Calculated properties

| Crystal | Space group | System | Functional | Remark | Result |
|---|---|---|---|---|---|
| In-Ga-Zn oxide (amorphous, 5:1:6 metal atomic ratio) | - | O atom (neighbours Zn at 1.93 Å (which has 4 O), Zn at 1.94 Å (5 O), Zn at 1.94 Å (4 O), Zn at 2.10 Å (5 O)), defect-free, quenched sample 1 | r2SCAN ΔSCF | not checked against measurements; a learned potential made the glass | ΔBE(O 1s) relative to the O mean in the defect-free film -0.02 eV |
| In-Ga-Zn oxide (amorphous, 3:2:1 metal atomic ratio) | - | O atom (neighbours Ga at 1.81 Å (which has 4 O), In at 2.15 Å (6 O), In at 2.16 Å (4 O); 2.86 Å from the defect) at an O vacancy holding one H (charge -1; as H on metal; the missing O was bonded to 2 In, 1 Ga and 1 Zn; nearest metals Ga at 2.1 Å, In at 2.1 Å, Zn at 2.4 Å, In at 2.5 Å and In at 3.6 Å) | LAK ΔSCF on r2SCAN geometries | not checked against measurements; a learned potential made the glass; metals trap two of the electrons, and in HSE06 such forms are almost never as stable as charge +1; includes a lasting rearrangement of the glass; without the cell's charged background, about 0.2 eV higher per unit of positive charge | ΔBE(O 1s) relative to the O mean in the defect-free film -0.52 eV |
| amorphous In-Ga oxide (In:Ga = 1:2) | - | O atom (neighbours Ga at 1.85 Å (which has 5 O), Ga at 1.93 Å (4 O), In at 2.09 Å (6 O); 3.81 Å from the defect) at interstitial H (charge -1; as H on metal; nearest metals In at 1.8 Å, Ga at 1.9 Å, Ga at 3.2 Å, In at 3.3 Å and Ga at 3.7 Å) | LAK ΔSCF on r2SCAN geometries | not checked against measurements; a learned potential made the glass; usually not the lowest form at this charge; without the cell's charged background, about 0.2 eV higher per unit of positive charge | ΔBE(O 1s) relative to the O mean in the defect-free film -0.55 eV |
| In-Ga-Zn oxide (amorphous, 2:1:3 metal atomic ratio) | - | O atom (neighbours Zn at 1.94 Å (which has 4 O), In at 2.10 Å (6 O), In at 2.13 Å (6 O), In at 2.32 Å (6 O)), defect-free, quenched sample 1 | LAK ΔSCF on r2SCAN geometries | not checked against measurements; a learned potential made the glass | ΔBE(O 1s) relative to the O mean in the defect-free film -0.30 eV |
| HfO2 on Ge(001) | - | O atom (bonded to 1 Ge at 1.76 Å and 3 Hf at 2.21 to 2.60 Å; 0.9 Å into the amorphous HfO2 from the interface) in a stack | r2SCAN ΔSCF on HSE06 geometries | atoms' shifts narrowly missed their lab check; one small model of the interface | ΔBE(O 1s) vs. the amorphous HfO$_2$ interior mean 0.52 eV |
| amorphous-phase InGaZnO$_4$ | - | O atom (neighbours Ga at 1.87 Å (which has 4 O), Ga at 1.87 Å (4 O), In at 2.11 Å (5 O); 2.53 Å from the defect) at an O vacancy holding one H (charge +1; as H on metal; the missing O was bonded to 3 In and 1 Ga; nearest metals In at 2.1 Å, In at 2.2 Å, Ga at 2.3 Å, In at 2.3 Å and Ga at 3.3 Å) | r2SCAN ΔSCF | not checked against measurements; a learned potential made the glass; without the cell's charged background, about 0.2 eV higher per unit of positive charge | ΔBE(O 1s) relative to the O mean in the defect-free film 0.89 eV |
| ordered Hf$_{0.5}$Zr$_{0.5}$O$_2$ | Pc | pair made of substitutional aluminum on the hafnium site and substitutional carbon on the oxygen site, polar orthorhombic phase, Hf and Zr in alternate (001) planes, charge +3, on the O site with 2 Hf at 2.04 to 2.13 Å and 1 Zr at 2.17 Å, atom: O with 1 C at 1.29 Å, 1 Hf at 2.16 Å and 1 Zr at 2.51 Å, 1.3 Å from the defect | r2SCAN ΔSCF | such values missed their lab check | O 1s binding energy shift with respect to the corresponding site in the pristine bulk 3.22 eV; O 1s BE shift referenced to the mean over O sites in the pristine host 3.00 eV; O 1s initial-state CLS vs. the equivalent site in defect-free bulk 2.76 eV; core-hole screening component of the oxygen 1s XPS chemical shift vs. the same crystallographic site in the defect-free crystal 0.46 eV |
| Al$_{0.25}$Ga$_{0.75}$N(0001)–Al$_2$O$_3$ interface structure | - | O atom (bonded to 2 Al at 1.71 to 1.72 Å with an angle of 137°; 5.1 Å from the defect's centre; 1.5 Å into the amorphous Al2O3 from the interface at the N face (000-1) of Al0.25Ga0.75N) at an O vacancy (charge 0; 1.1 Å into the amorphous Al2O3 from the interface at the N face (000-1) of Al0.25Ga0.75N) in a stack | HSE06 ΔSCF | atoms' shifts narrowly missed their lab check; one small model of the interface; the glass has partly ordered; atoms move off their sites | ΔBE (O 1s, same atom, with defect minus without) 0.05 eV |
| In-Ga-Zn oxide (amorphous, 1:2:1 metal atomic ratio) | - | O atom (neighbours Ga at 1.83 Å (which has 4 O), Ga at 1.85 Å (4 O), In at 2.32 Å (6 O)), defect-free, quenched sample 4 | LAK ΔSCF on r2SCAN geometries | not checked against measurements; a learned potential made the glass | ΔBE(O 1s) relative to the O mean in the defect-free film 0.25 eV |
| amorphous-phase Ga$_2$O$_3$ | - | O atom (neighbours Ga at 1.82 Å (which has 4 O), Ga at 1.91 Å (5 O), Ga at 1.93 Å (5 O); 2.64 Å from the defect) at an O vacancy (charge +2; the missing O was bonded to 3 Ga; nearest metals Ga at 2.6 Å, Ga at 2.8 Å, Ga at 2.8 Å, Ga at 3.0 Å and Ga at 3.2 Å) | r2SCAN ΔSCF | not checked against measurements; a learned potential made the glass; without the cell's charged background, about 0.2 eV higher per unit of positive charge | ΔBE(O 1s) relative to the O mean in the defect-free film 0.30 eV |
| Ti$_3$AlC(001)/a-HfO$_2$/Ti$_3$AlC(001) stack | - | O atom (bonded to 3 Hf at 2.13 to 2.25 Å and 1 Ti at 2.31 Å; 2.4 Å into the amorphous HfO2 from the electrode's outer plane) in a stack | PBEsol ΔSCF on r2SCAN geometries | atoms' shifts narrowly missed their lab check; one small model of the interface; the stack's own moments are left out; the shift's zero is unsure by a few tenths of an eV | oxygen 1s binding energy minus its average over the amorphous HfO$_2$ region 3 to 5.5 Å away from the metal -0.03 eV; initial-state component of the O 1s BE shift (vs. mean BE 3–5.5 Å from the metal in a-HfO$_2$) 0.44 eV; final-state contribution to the O 1s core-level shift relative to the mean line in amorphous HfO$_2$ 3 to 5.5 Å from the metal -0.47 eV |
| bilayer of a-SiO$_2$ on top of a-InGaZnO$_4$ | - | O atom (bonded to 1 H at 0.97 Å, 1 Zn at 2.13 Å and 2 In at 2.25 to 2.29 Å; bonded to the added H; 2.4 Å into the amorphous InGaZnO4 from the interface) at a Ga vacancy with added H (charge 0; 2.8 Å into the amorphous InGaZnO4 from the interface) in a stack | PBEsol ΔSCF on HSE06 geometries | atoms' shifts narrowly missed their lab check; one small model of the interface; includes a wider rearrangement of the stack | O 1s chemical shift from the average binding energy in the bulk-like region of the amorphous InGaZnO$_4$ in the absence of the defect 1.07 eV; initial-state (IS) core-level shift ΔE$_{IS}$ of O 1s, with the mean binding energy inside the defect-free amorphous InGaZnO$_4$ taken as zero 0.35 eV; total minus initial-state O 1s BE shift, both measured from the mean line inside the amorphous InGaZnO$_4$ with the defect absent 0.72 eV |
| HfO2/SiO2 on Si(001) (model 2) | - | O atom (bonded to 2 Si at 1.62 to 1.70 Å with an angle of 129°; 3.3 Å from the defect's centre; 1.1 Å into the amorphous SiO2 from the Si/SiO2 interface at the channel's lower face) at a Si dangling bond (backed by three Si) (charge -1; 0.3 Å into the Si from the Si/SiO2 interface at the channel's lower face) in a stack | HSE06 ΔSCF | atoms' shifts narrowly missed their lab check; one small model of the interface | ΔE$_B$(O 1s) relative to the average inside the defect-free amorphous SiO$_2$ on the upper channel surface -1.62 eV |
| amorphous In-Zn oxide (In:Zn = 1:3) | - | O atom (neighbours Zn at 2.00 Å (which has 5 O), In at 2.03 Å (5 O), In at 2.05 Å (4 O); 2.31 Å from the defect) at an O vacancy (charge +2; the missing O was bonded to 2 In and 2 Zn; nearest metals In at 2.1 Å, Zn at 2.6 Å, Zn at 2.6 Å, In at 2.7 Å and Zn at 3.2 Å) | HSE06 ΔSCF on r2SCAN geometries | not checked against measurements; a learned potential made the glass; includes a lasting rearrangement of the glass; without the cell's charged background, about 0.2 eV higher per unit of positive charge | ΔBE(O 1s) relative to the O mean in the defect-free film 0.46 eV |
| hydroxylated α-Al$_2$O$_3$(0001) surface with 15.3 bridging OH groups per nm² | - | O atom (bonded to W) of intact adsorbed WOF4, coverage 0.73 per nm² | PBEsol ΔSCF on r2SCAN+rVV10 geometries | not checked against measurements; less sure, as electrons probably drifted into a level that the hole pulls down | O 1s core-electron binding energy shift (ΔCEBE) relative to O bound to W in an isolated WOF$_4$ molecule -3.05 eV |
| amorphous HfO2 on monolayer WSe2 | - | O atom (bonded to 2 Hf at 1.94 to 1.98 Å with an angle of 109°; 3.0 Å from the defect's centre; 1.2 Å into the amorphous HfO2 from the interface) at an O dangling bond (backed by one Hf) with F in place of the O (charge 0; 1.3 Å into the amorphous HfO2 from the interface) in a stack | HSE06 ΔSCF on HSE06+D3(BJ) geometries | atoms' shifts narrowly missed their lab check; one small model of the interface | O 1s chemical shift from the average binding energy in the bulk-like region of the amorphous HfO$_2$ in the absence of the defect -0.91 eV |
| bilayer of a-Al$_2$O$_3$ on top of a-SiO$_2$ | - | O atom (bonded to 1 H at 0.98 Å and 2 Al at 1.76 to 1.92 Å; bonded to the added H; 5.6 Å into the amorphous Al2O3 from the interface) at interstitial H (charge +1; 5.1 Å into the amorphous Al2O3 from the interface) in a stack | PBEsol ΔSCF on HSE06 geometries | atoms' shifts narrowly missed their lab check; one small model of the interface; includes a wider rearrangement of the stack | ΔBE (O 1s, same atom, with defect minus without) 2.30 eV; contribution of initial-state effects to the oxygen 1s XPS shift compared with the same atom without the defect 1.82 eV; O 1s ΔBE, final-state part (with defect minus without, same atom) 0.48 eV |
| amorphous Ga-Zn oxide (Ga:Zn = 2:1) | - | O atom (neighbours Ga at 1.80 Å (which has 4 O), Ga at 1.90 Å (6 O), Zn at 1.99 Å (4 O)), defect-free, quenched sample 2 | LAK ΔSCF on r2SCAN geometries | not checked against measurements; a learned potential made the glass | ΔBE(O 1s) relative to the O mean in the defect-free film -0.54 eV |
| monoclinic ZrO2(010) between TiN(001) electrodes with 5.5 more O per nm² | - | O atom (bonded to 1 H at 1.02 Å, 1 Ti at 2.02 Å and 1 Zr at 2.06 Å; bonded to the added H; 2.0 Å into the monoclinic ZrO2(010) from the electrode's outer plane) at H on O's site (2.0 Å into the monoclinic ZrO2(010) from the electrode's outer plane) in a stack | LAK ΔSCF on r2SCAN geometries | atoms' shifts narrowly missed their lab check; one small model of the interface; includes a wider rearrangement of the stack; atoms move off their sites | ΔBE (O 1s, same atom, with defect minus without) 1.36 eV |
| a-GaZnO (Ga:Zn = 5:1) | - | O atom (neighbours Ga at 1.85 Å (which has 5 O), Ga at 1.89 Å (5 O), Ga at 1.89 Å (5 O); 3.82 Å from the defect) at an O vacancy holding one H (charge -1; as H on metal; the missing O was bonded to 2 Ga and 1 Zn; nearest metals Ga at 1.2 Å, Ga at 1.8 Å, Zn at 2.5 Å, Ga at 3.3 Å and Ga at 3.3 Å) | r2SCAN ΔSCF | not checked against measurements; a learned potential made the glass; metals trap two of the electrons, and in HSE06 such forms are almost never as stable as charge +1; without the cell's charged background, about 0.2 eV higher per unit of positive charge | ΔBE(O 1s) relative to the O mean in the defect-free film -0.22 eV |
| SiO$_2$/Si(001) | - | added O atom (bonded to 1 H at 1.05 Å and 1 Si at 1.57 Å with an angle of 119°; 2.8 Å into the amorphous SiO2 from the interface) at a Si dangling bond (backed by three O) with added O (charge -1; 3.0 Å into the amorphous SiO2 from the interface) in a stack | HSE06 ΔSCF | atoms' shifts narrowly missed their lab check; one small model of the interface; a bond of the stack has broken | O 1s chemical shift from the average binding energy in the bulk-like region of the amorphous SiO$_2$ in the absence of the defect -2.50 eV |
| amorphous HfO2 on amorphous In3GaZn2O8 | - | O atom (bonded to 1 H at 0.99 Å, 1 Ga at 2.08 Å, 1 In at 2.27 Å and 1 Hf at 2.33 Å; bonded to the added H; 2.0 Å into the amorphous In3GaZn2O8 from the interface) at N on O's site with added H (charge +3; spin moment 1 μB; 1.8 Å into the amorphous In3GaZn2O8 from the interface) in a stack | HSE06 ΔSCF | atoms' shifts narrowly missed their lab check; one small model of the interface; the mean of any spin-split line; includes a wider rearrangement of the stack; atoms move off their sites; a lower structure may be missing | ΔBE (O 1s, same atom, with defect minus without) 2.29 eV |
| bare TiN(100) | - | O atom (bonded to C and Si, and to Ti of the surface) of intact adsorbed SiMe3(OEt), coverage 0.86 per nm² | RPBE ΔSCF on r2SCAN+rVV10 geometries | not checked against measurements; the hole is probably overscreened in this small cell | core-level O 1s binding-energy shift (relative to O bonded to C and Si in gaseous SiMe3(OEt), after adding the adsorbate-free surface's work function) -0.75 eV |
| Si$_4$O$_5$N$_2$/Si(001) | - | O atom (bonded to 2 Si at 1.64 Å with an angle of 154°; 2.6 Å from the defect's centre; 3.5 Å into the amorphous Si4O5N2 from the interface) at an O vacancy (charge 0; 4.8 Å into the amorphous Si4O5N2 from the interface) in a stack | r2SCAN ΔSCF on HSE06 geometries | atoms' shifts narrowly missed their lab check; one small model of the interface | ΔBE (O 1s, same atom, with defect minus without) -0.28 eV |